Computed values

GaTi14NbO32 [I-4m2], spin-unpolarized by r2SCAN+U -> crystal density 4.03 g/cc
B2AsP [P3m1], interstitial H by the study of a defect (r2SCAN, against HSE06's band edges) -> ΔEf of the defect at midgap under optimal growth conditions for its formation 2.93 eV